{"formula": "Al3 Cr1 O6", "sg": "R3", "xc": "r2SCANh", "volume per atom [A^3/atom]": 9}
{"formula": "gadolinium dihydride", "sg": "Fm-3m", "xc": "GGA-PBE", "magnetic moment per atom [μ_B/atom]": 0.0}